First-principles data

monoclinic In2GaAlN2P2 (No. 6) by DFT-LDA (remark: doubtful: it includes the strain energy of another functional's geometry) → enthalpy of mixing ΔH_mix from the R3m end members Ga3AlN2P2 and In3AlN2P2 -10.97 meV atom⁻¹